compound & system & functional & remark & ²H quadrupole coupling C_Q (eQV_zz/h) [MHz] & η (EFG) \\
\hline
amorphous indium-gallium oxide (1:5 In:Ga) & H atom (neighbours Ga at 1.62 Å (which has 3 O), Ga at 1.86 Å (3 O); nearest O at 2.53 and 2.63 Å) at an O vacancy holding two H (charge +2; as one H on metal and a hydroxyl; the missing O was bonded to 1 In and 2 Ga; nearest metals Ga at 1.8 Å, Ga at 1.9 Å, In at 2.5 Å, Ga at 3.2 Å and Ga at 3.6 Å) & LAK on r²SCAN geometries & such values missed their lab check, which had only other elements; a learned potential made the glass & 0.078 & 0.25 \\